Within DFT-r2SCAN, an O atom (neighbours Ga at 1.89 Å (which has 5 O), Ga at 1.90 Å (3 O), Zn at 1.95 Å (4 O); 2.78 Å from the defect) at an O vacancy (charge +1; the missing O was bonded to 1 Ga and 2 Zn; nearest metals Ga at 1.6 Å, Zn at 1.9 Å, Zn at 2.1 Å, Ga at 2.9 Å and Zn at 3.4 Å) in gallium zinc oxide (amorphous, 1 Ga per 2 Zn) (remark: not checked against measurements; a learned potential made the glass; this form is never the stable one in HSE06) is found to have a ¹⁷O isotropic hfcc of -59.7 MHz, a smallest-magnitude principal value of the ¹⁷O hyperfine tensor of -49.8 MHz, a ¹⁷O HFC tensor principal value of intermediate magnitude of -50.1 MHz and a ¹⁷O hyperfine tensor eigenvalue of greatest magnitude of -79.1 MHz.

Within LC-ωPBE-D3(BJ)/SMD//B3LYP-D4 with no outer waters, the aqueous conversion of [Cu(C4H4O4)(H2O)]⁻ (distorted T-shaped, singlet, ligand bound by 2 carboxyl O) to [Cu(C4H5O4)(OH)]⁻ (linear, singlet, ligand bound by 1 carboxyl O, protonated at carboxyl O) (balanced by liquid water; ligand, in any protonation state: succinate) (remark: not checked against measurements) is found to have a Gibbs energy change under standard-state conditions at 25 °C of 2.0 kJ/mol.

The band of the O-H stretch of OH bonded to Si (2 modes per cell) at the reacting site before the step O-H* + SiMe3(NC4H8) → O-SiMe2(NC4H8)* + CH4 on amorphous SiO2 surface model (OH coverage = 4.1 nm⁻²) (1.5 nm² cell) was studied in r2SCAN+rVV10 (remark: such values missed their lab check in r2SCAN+rVV10; one small patch, and a learned potential made the glass), where its intensity-weighted average harmonic wavenumber equals 3847 cm^-1, its Morse-corrected vibrational frequency equals 3663 cm^-1 and its harmonic wavenumber ν̃ of the deuterated analogue (D instead of H) equals 2802 cm^-1.

Within PBE0-D3(BJ)//ωB97X-D3(BJ), the abstraction reaction Ga(C2H5)3 + F → Ga(CH3CH)(C2H5)2 + HF in the gas phase is found to have a ΔH_r(T = 298 K) of -171.1 kJ/mol.

aluminum arsenide [F-43m, #216] (in uniaxial strain normal to (111), lateral lattice held) was studied in DFT-PBEsol (remark: not checked against measurements), where its ideal strength under uniaxial strain (first maximum of the true stress) equals 14.0 GPa and its ε_eng at peak tensile stress equals 18 %.

Within transition-state theory on HSE06-D3(BJ)//r2SCAN+rVV10 with a ωB97M-V cluster correction, the etch step (*Si)SiCl3 → *SiCl + SiCl2(g) (SiCl2 leaving; once the site has reacted with 2 Cl2) on Si0.5Ge0.5(100)-(2×1), with one Cl on each dimer atom (at the Si that starts bonded to Cl at 2.05, Cl at 2.05, Cl at 2.06 and Si at 2.46 Å, whose 2.06 Å bond breaks, whose 2.46 Å bond breaks, 1.22 nm² cell) (remark: r2SCAN+rVV10 missed its lab check on barriers; includes the strain of a crowded layer; one random arrangement of the alloy; the products lie above the transition state) is found to have a common logarithm of the barrier-crossing rate coefficient in s⁻¹ at 25 °C of 0.2, a common logarithm of the barrier-crossing rate coefficient in s⁻¹ at 250 °C of 5.7 and a common logarithm of the barrier-crossing rate coefficient in s⁻¹ at 600 °C of 8.7.

Within HSE06 (partly with r2SCAN force constants) + T-matrix, interstitial C in beta-Si3N4 [P63/m] (charge -2) (remark: not checked against measurements; the defect's scattering is probably a little low; a charged defect's resonance can depend on the cell's size; this method makes the pure crystal's conductivity far too high) is found to have a lowest frequency of resonant phonon scattering, identified from phase shifts, sharp or broad of 5.2 THz.

Within DD-r2SCAN, the gallium–hydrogen complex (Ga_Al–H_i) in α-alumina (net spin 0 μB at charge +1 and 1 μB at charge 0, in a metastable form at charge 0) (remark: one charge is never the lowest (negative U); such values missed their lab check) is found to have a vertical optical transition energy for electron ionization at q = 0 of 4.10 eV and a vertical emission energy for radiative hole capture at charge state 0 of 6.05 eV.

adsorbed Cl2 on a hydroxylated monoclinic HfO2(-111) slab with 2.3 terminal OH, 2.3 bridging OH and 2.3 H2O per square nanometre (coverage 0.76 per nm², intact) was studied in r2SCAN+rVV10 (remark: not checked against measurements), where its adsorption energy E_ads (negative = exothermic) equals -0.79 eV.

Within binary-encounter-Bethe (BEB) theory on G0W0 levels//ωB97X-D3(BJ), gaseous BMe2(dmp) (name: (3-dimethylaminopropyl)dimethylborane) (remark: not checked against measurements) is found to have an electron kinetic energy at the ionisation cross-section peak (E_peak) of 72 eV.

Within optB88-vdW//rev-vdW-DF2, AlClI2(a) → AlI2(a) + Cl(a) on the Al-terminated (10-11) face of Ni2Al3 (remark: the same calculation in rev-vdW-DF2 missed its lab check) is found to have a forward barrier E_a,fwd, referenced to the adsorbed reactant of 0.42 eV and an energy of the activated complex relative to the reactant in the gas phase of -2.52 eV.

Within DD-PBE0 on HSE06 geometries, Cd on Ga's site next to a vacancy of N in wurtzite GaN [P63mc] (charge +1, spin 1/2, about Cs symmetry, nucleus: N with 4 Ga at 1.90 to 1.97 Å, 3.65 Å from the atom with the most spin, mean of 2 alike) (remark: this charge is never the stable one) is found to have an isotropic hyperfine parameter A_iso of ¹⁴N of 4.22 MHz, a ¹⁴N anisotropic hyperfine constant b (A∥ = a + 2b) of 1.61 MHz, a ¹⁴N NQCC of 0.69 MHz and a net spin within the atom's Voronoi cell of 0.030 electrons.